Simulation summary

Mn5Si3-type Zr5Si3 (P63/mcm, no. 193), r2SCAN-relaxed structure by DFT (PBEsol) => ρλ along the a axis at constant λ 31.4 ×10⁻¹⁶ Ω m², ρλ along the c axis at constant λ 18.9 ×10⁻¹⁶ Ω m², ρ0λ from the directionally averaged conductivity in the constant-mean-free-path approximation 25.7 ×10⁻¹⁶ Ω m²
Al4Ca (I4/mmm) by HSE06 hybrid DFT (remark: not checked against measurements) => ρλ along the a axis at constant λ 15.3 ×10⁻¹⁶ Ω m², ρλ along the c axis at constant λ 40.8 ×10⁻¹⁶ Ω m², (ρ₀λ)_avg, average over transport directions, constant mean free path 19.3 ×10⁻¹⁶ Ω m²
Y2Au2In (P4/mbm, no. 127), r2SCAN-relaxed structure by DFT (PBEsol) => ρλ along the a axis at constant λ 23.9 ×10⁻¹⁶ Ω m², ρλ along the c axis at constant λ 9.35 ×10⁻¹⁶ Ω m², ρ0λ from the directionally averaged conductivity in the constant-mean-free-path approximation 15.7 ×10⁻¹⁶ Ω m²
FeB-type hafnium monosilicide, relaxed using the r2SCAN functional, b the shortest axis and a the longest by r2SCAN meta-GGA => ρλ along the a axis at constant λ 32.4 ×10⁻¹⁶ Ω m², ρλ along the b axis at constant λ 29.1 ×10⁻¹⁶ Ω m², ρλ along the c axis at constant λ 33.8 ×10⁻¹⁶ Ω m², ρ0λ from the directionally averaged conductivity in the constant-mean-free-path approximation 31.6 ×10⁻¹⁶ Ω m²
La3TiSb5 (P63/mcm), r2SCAN structure by r2SCAN with spin–orbit coupling (remark: without dispersion, so weakly bound layers or chains may lie too far apart) => ρλ along the a axis at constant λ 77.0 ×10⁻¹⁶ Ω m², ρλ along the c axis at constant λ 20.6 ×10⁻¹⁶ Ω m², ρ0λ from the directionally averaged conductivity in the constant-mean-free-path approximation 40.3 ×10⁻¹⁶ Ω m²
PtSn4 (Ccce, no. 68), r²SCAN geometry, c < a < b setting by DFT (PBEsol) => ρλ along the a axis at constant λ 23.0 ×10⁻¹⁶ Ω m², ρλ along the b axis at constant λ 23.7 ×10⁻¹⁶ Ω m², ρλ along the c axis at constant λ 20.7 ×10⁻¹⁶ Ω m², ρ0λ from the directionally averaged conductivity in the constant-mean-free-path approximation 22.4 ×10⁻¹⁶ Ω m²
AgMo6S8 (R-3), r2SCAN structure by LAK => ρλ along the a axis at constant λ 37.1 ×10⁻¹⁶ Ω m², ρλ along the c axis at constant λ 28.6 ×10⁻¹⁶ Ω m², ρ0λ from the directionally averaged conductivity in the constant-mean-free-path approximation 33.8 ×10⁻¹⁶ Ω m²
LaRhSi3 (I4mm, no. 107), r2SCAN-relaxed structure by HSE06 hybrid DFT => ρλ along the a axis at constant λ 16.8 ×10⁻¹⁶ Ω m², ρλ along the c axis at constant λ 19.1 ×10⁻¹⁶ Ω m², ρ0λ from the directionally averaged conductivity in the constant-mean-free-path approximation 17.5 ×10⁻¹⁶ Ω m²
CrB-type HfAl, relaxed using the r2SCAN functional, a the shortest axis and b the longest by LAK => ρλ along the a axis at constant λ 7.07 ×10⁻¹⁶ Ω m², ρλ along the b axis at constant λ 21.1 ×10⁻¹⁶ Ω m², ρλ along the c axis at constant λ 19.6 ×10⁻¹⁶ Ω m², ρ0λ from the directionally averaged conductivity in the constant-mean-free-path approximation 12.5 ×10⁻¹⁶ Ω m²
LuAu2In (Fm-3m), r2SCAN structure by HSE06 hybrid DFT => ρ₀λ product (constant mean free path approximation) 11.7 ×10⁻¹⁶ Ω m²
Y5Ir2 (C2/c), r2SCAN structure, axes b < c < a by r2SCAN with spin–orbit coupling => ρ0λ from the directionally averaged conductivity in the constant-mean-free-path approximation 47.3 ×10⁻¹⁶ Ω m²
Y3Pd2Si3 (Cmcm, no. 63), relaxed using the r2SCAN functional, a the shortest axis and c the longest by HSE06 hybrid DFT => ρλ along the a axis at constant λ 25.7 ×10⁻¹⁶ Ω m², ρλ along the b axis at constant λ 24.9 ×10⁻¹⁶ Ω m², ρλ along the c axis at constant λ 90.6 ×10⁻¹⁶ Ω m², ρ0λ from the directionally averaged conductivity in the constant-mean-free-path approximation 33.3 ×10⁻¹⁶ Ω m²
C36 NbZn2 (P63/mmc), r2SCAN structure by r2SCAN with spin–orbit coupling => ρλ along the a axis at constant λ 31.8 ×10⁻¹⁶ Ω m², ρλ along the c axis at constant λ 30.2 ×10⁻¹⁶ Ω m², ρ0λ from the directionally averaged conductivity in the constant-mean-free-path approximation 31.2 ×10⁻¹⁶ Ω m²
MgIn (P4/mmm) by RPBE (remark: not checked against measurements) => ρλ along the a axis at constant λ 7.70 ×10⁻¹⁶ Ω m², ρλ along the c axis at constant λ 8.74 ×10⁻¹⁶ Ω m², (ρ₀λ)_avg, average over transport directions, constant mean free path 8.01 ×10⁻¹⁶ Ω m²
Ir3Ge7-type trimolybdenum heptaantimonide, r2SCAN-relaxed structure by DFT (PBEsol) => ρ₀λ product (constant mean free path approximation) 22.8 ×10⁻¹⁶ Ω m²
CsK2 (P63/mmc, no. 194), r2SCAN-relaxed structure by HSE06 hybrid DFT => ρλ along the a axis at constant λ 38.8 ×10⁻¹⁶ Ω m², ρλ along the c axis at constant λ 34.8 ×10⁻¹⁶ Ω m², ρ0λ from the directionally averaged conductivity in the constant-mean-free-path approximation 37.4 ×10⁻¹⁶ Ω m²